Simulation summary

Crystal, System, Theory, Remark, net Bader charge of the reacting O at the TS [e], net Bader charge of the reacting H at the TS [e], net Bader charge of the reacting Sn at the TS [e], net Bader charge of the reacting N at the TS [e]
(101) face of α-cristobalite (SiO2) bearing 4.9 single silanols (≡Si–OH) per square nanometre, "reaction O-H* + SnMe(NMe2)3 → O-SnMe(NMe2)2* + HNMe2 (first ligand exchange), 1.63 nm² surface cell", r2SCAN+rVV10, charges from the smooth valence density, -1.51, 0.63, 1.96, -1.23